Simulation summary

hexagonal GaN, Ca-for-Ga substitution paired with a S-for-N substitution, charge +1, spin 1/2, about Cs symmetry, nucleus: Ga with 4 N at 1.93 to 1.95 Å, 3.34 Å from the atom with the most spin
functional: HSE06 hybrid DFT
remark: the isotropic part lacks core polarization
Fermi contact term for ⁶⁹Ga: -10.2 MHz
b(⁶⁹Ga) (axial hf term, A∥ = a + 2b): 0.54 MHz

beta-Ga2O3 (space group C2/m), In on Ga's site next to a vacancy of Ga, charge -2, spin 1/2, on the Ga site with 4 O at a mean 1.84 Å and the Ga site with 6 O at a mean 2.00 Å, about Cs symmetry, nucleus: Ga with 6 O at 1.91 to 2.11 Å, 1.97 Å from the atom with the most spin, mean of 2 alike
functional: PBEsol on HSE06 geometries
remark: the isotropic part lacks core polarization
Fermi contact term for ⁶⁹Ga: -91.6 MHz
b(⁶⁹Ga) (axial hf term, A∥ = a + 2b): -0.32 MHz

cubic GaP, N-for-P substitution paired with a S-for-P substitution, charge 0, spin 1/2, about Cs symmetry, nucleus: Ga with 1 N at 2.03 Å and 3 P at 2.37 to 2.40 Å, 3.33 Å from the atom with the most spin
functional: DD-PBE0 on HSE06 geometries
remark: this charge is never the stable one; the isotropic part lacks core polarization
Fermi contact term for ⁶⁹Ga: 340 MHz
b(⁶⁹Ga) (axial hf term, A∥ = a + 2b): 7.65 MHz

zinc blende AsGa (space group F-43m), N-for-As substitution paired with a Si-for-Ga substitution, charge 0, spin 1/2, about Cs symmetry, nucleus: Ga with 1 N at 2.14 Å and 3 As at 2.49 to 2.52 Å, 3.3 Å from the atom with the most spin
functional: PBEsol on HSE06 geometries
remark: this charge is never the stable one; probably depends on the cell's size; rough, as it's sensitive to the k-mesh; the isotropic part lacks core polarization
Fermi contact term for ⁶⁹Ga: 57.8 MHz
b(⁶⁹Ga) (axial hf term, A∥ = a + 2b): 3.99 MHz

4H-CSi, Ga-for-Si substitution paired with a Ti-for-Si substitution, 4H polytype, charge 0, spin 1/2, on the hexagonal site of Si and the quasi-cubic site of Si, about Cs symmetry, nucleus: Ga with 4 C at 1.98 to 2.05 Å, part of the defect, 2.02 Å from the atom with the most spin
functional: r2SCAN on HSE06 geometries
remark: probably depends on the cell's size; the isotropic part lacks core polarization; in a test radical the isotropic part was over 25% off the all-electron value
Fermi contact term for ⁶⁹Ga: -80.1 MHz
b(⁶⁹Ga) (axial hf term, A∥ = a + 2b): 17.9 MHz

InGaZnO4 (space group P2/m), Ir on Ga's site, Ga and Zn ordered in rows, charge 0, spin 1, about Cs symmetry, nucleus: Ga with 5 O at 1.91 to 2.04 Å, 3.12 Å from the atom with the most spin
functional: DD-PBE0 on HSE06 geometries
remark: the isotropic part lacks core polarization
Fermi contact term for ⁶⁹Ga: -14.4 MHz
b(⁶⁹Ga) (axial hf term, A∥ = a + 2b): 0.37 MHz

hafnium zirconium oxide HfZrO₄ (space group Pc), Ga-for-Hf substitution paired with a W-for-Hf substitution, polar orthorhombic phase, Hf and Zr in alternate (001) planes, charge 0, spin 1/2, about C1 symmetry, nucleus: Ga with 6 O at 1.93 to 2.25 Å, part of the defect, 3.71 Å from the atom with the most spin
functional: r2SCAN on HSE06 geometries
remark: the isotropic part lacks core polarization; in a test radical the isotropic part was over 25% off the all-electron value
Fermi contact term for ⁶⁹Ga: -0.95 MHz
b(⁶⁹Ga) (axial hf term, A∥ = a + 2b): 0.31 MHz